{"formula": "In₄Al₂Ca₃", "sg": "C2/m", "xc": "r2SCAN", "ΘD (elastic) [K]": 269.9}
{"formula": "Pb₃GaPd₂", "sg": "Fmm2", "xc": "PBEsol", "ΘD (elastic) [K]": 172.4}
{"formula": "PbMoHf₂", "sg": "P4/mmm", "xc": "PBEsol", "ΘD (elastic) [K]": 220.0}
{"formula": "Zn₆Mg₂Cs₂As₃P₃", "sg": "Fmm2", "case": "ordered, space group Fmm2, 57% unlike pairs", "xc": "PET-OMat-S (machine-learned potential)", "ΘD (elastic) [K]": 234.6}
{"formula": "HfIrCu", "sg": "Cmcm", "xc": "r2SCAN", "ΘD (elastic) [K]": 285.5}
{"formula": "Ga4BPAs4", "sg": "Imm2", "xc": "PET-MAD-S 1.6 (machine-learned potential)", "ΘD (elastic) [K]": 391.7}
{"formula": "MgIr2Sn2", "sg": "Pmmn", "xc": "SevenNet-l3i5 (machine-learned potential)", "ΘD (elastic) [K]": 209.9}
{"formula": "BiSbO₄", "sg": "Cmmm", "xc": "PET-MAD-S 1.6 (machine-learned potential)", "ΘD (elastic) [K]": 372.8}